Calculated properties

alpha-Al2O3 [R-3c], Ge on Al's site next to a vacancy of O, charge 0, spin 1/2, about C1 symmetry
functional: hybrid DFT (HSE06)
N↑ − N↓ summed over all Al atoms: 0.35 electrons
N↑ − N↓ summed over all Ge atoms: 0.26 electrons
N↑ − N↓ summed over all O atoms: 0.39 electrons